SOGGA predicts that a Ni3Pt5Co2(100) slab (C2/m) (slab thickness = 16.3 Å) has a work function of 4.9 eV.

r²SCAN+rVV10 predicts that an Al2Cu5(10-11) slab (R-3m) (slab thickness = 11.5 Å) (remark: doubtful: a label or description may not fit the structure that was computed) has a work function of 4.4 eV.

LDA predicts that a BiZr(001) slab (P4/nmm) (slab thickness = 12.6 Å) has a work function of 4.6 eV.

SG4 gives a Ga3InAg3(0001) slab (P63/mmc) (slab thickness = 4.7 Å) a work function of 4.2 eV.

HSE06 gives an InAg8(100) slab (I4/mmm) (slab thickness = 13.0 Å) (remark: doubtful) a work function of 4.0 eV.

rev-vdW-DF2 gives a FeTi4(101) slab (I4/m) (slab thickness = 11.0 Å) a work function of 3.5 eV.

WC predicts that a (110) film of TiAg2Al (about 8 Å thick, with W for the outermost Ti) has a work function of 4.5 eV.

optPBE-vdW gives an In3Pt2La3(10-10) slab (P-62m) (slab thickness = 13.5 Å) a work function of 3.2 eV.

HISS predicts that a NbYSi(100) slab (I4/mmm) (slab thickness = 3.9 Å) has a work function of 3.3 eV.

r2SCAN predicts that the (11-20) surface of Ti4C2AsP (P-6m2) (6.3 Å film) has a work function of 4.0 eV.

N12 gives a Sn6Co4Mg(001) slab (I-42m) (slab thickness = 14.0 Å) a work function of 4.3 eV.

LDA gives the (10-10) surface of PtAu2 (P-3m1) (12.2 Å film) a work function of 5.5 eV.